{"formula": "monoclinic HfO2", "sg": "P21/c", "case": "S on O's site next to interstitial H, on the O site with 3 Hf neighbours at a mean 2.08 Å, net spin 0 μB at charge +1 and 1 μB at charge 0", "xc": "r²SCAN + one-dimensional multiphonon theory with HSE06 coupling", "remark": "one charge is never the lowest (negative U); from an extrapolated curve; such values missed their lab check badly, and real capture can be far faster", "direct multiphonon electron capture cross-section at 300 K, charge state +1 [cm²]": 7.8e-15}
{"formula": "4H-silicon carbide", "case": "carbon vacancy adjacent to boron at the carbon position, kk configuration on C sites, total magnetic moment 0 μ_B for q = +1 and 1 μ_B for q = 0", "xc": "DD-r²SCAN + one-dimensional multiphonon theory with HSE06 coupling", "remark": "such values missed their lab check badly, and real capture can be far faster", "direct MPE hole capture cross section at 300 K (initial charge 0) [cm²]": 2.7e-21}
{"formula": "corundum (alumina)", "case": "indium at the aluminum position, net magnetization 1 μB (q = +1), 0 μB (q = 0)", "xc": "DD-r²SCAN + one-dimensional multiphonon theory with HSE06 coupling", "remark": "from an extrapolated curve; other routes probably dominate; such values missed their lab check badly, and real capture can be far faster", "direct MPE hole capture cross section at 300 K (initial charge 0) [cm²]": 4.7e-17}
{"formula": "wurtzite gallium nitride", "sg": "P63mc", "case": "tantalum in an interstitial position, spin magnetic moments of 1 and 0 μB in charge states +4 and +3, respectively, metastable in charge state +4", "xc": "DD-r²SCAN + one-dimensional multiphonon theory with HSE06 coupling", "remark": "the same atoms are lower as another defect; an unsure charge correction; from an extrapolated curve; other routes probably dominate; such values missed their lab check badly, and real capture can be far faster", "direct multiphonon electron capture cross-section at 300 K, charge state +4 [cm²]": 7.4e-24}
{"formula": "β-Ga2O3", "sg": "C2/m", "case": "Zr on Ga's site next to a vacancy of O, on the Ga site with 6 O neighbours at a mean 2.00 Å and the O site with 3 Ga neighbours at a mean 1.87 Å, net spin 1 μB at charge +2 and 0 μB at charge +1, in a metastable form at charge +2", "xc": "r²SCAN + one-dimensional multiphonon theory with HSE06 coupling", "remark": "one charge is never the lowest (negative U); the pair isn't bound at some charges; the host also self-traps holes; from an extrapolated curve; the repulsion is overstated; such values missed their lab check badly, and real capture can be far faster", "direct MPE hole capture cross section at 300 K (initial charge +1) [cm²]": 5.2e-21}
{"formula": "beta-silicon nitride", "case": "carbon at the silicon position adjacent to carbon at the silicon position, spin magnetic moments of 1 and 0 μB in charge states -1 and -2, respectively, metastable in charge state -2", "xc": "r²SCAN + one-dimensional multiphonon theory with HSE06 coupling", "remark": "one charge is never the lowest (negative U); from an extrapolated curve; other routes probably dominate; such values missed their lab check badly, and real capture can be far faster", "direct MPE hole capture cross section at 300 K (initial charge -2) [cm²]": 1.2e-24}
{"formula": "HfZrO4", "sg": "Pc", "case": "C on O's site, on the O site with 2 Hf + 2 Zr neighbours at a mean 2.19 Å, net spin 1 μB at charge -1 and 0 μB at charge -2", "xc": "r²SCAN + one-dimensional multiphonon theory with HSE06 coupling", "remark": "one charge is never the lowest (negative U); such values missed their lab check badly, and real capture can be far faster", "direct multiphonon electron capture cross-section at 300 K, charge state -1 [cm²]": 2e-21}
{"formula": "rutile TiO2", "sg": "P42/mnm", "case": "Fe on Ti's site, net spin 4 μB at charge 0 and 5 μB at charge -1", "xc": "HISS + one-dimensional multiphonon theory with HSE06 coupling", "remark": "a lower electronic state was found; depends on the cell's size; such values missed their lab check badly, and real capture can be far faster", "direct multiphonon electron capture cross-section at 300 K, charge state 0 [cm²]": 3.4e-23}